formula, symmetry, system, method, result
ordered Ga0.5Al0.5As0.75Sb0.25, "Cmm2, #35", uniaxial [010] strain of +2%, GFN1-xTB (tight binding), E_strained − E_unstrained 1.962 meV atom⁻¹; applied uniaxial stress (σ > 0 for tension) 1.310 GPa
FrNa2AsS4, I-42m, -, DFT-PBEsol, Debye temperature derived from elastic moduli 175.2 K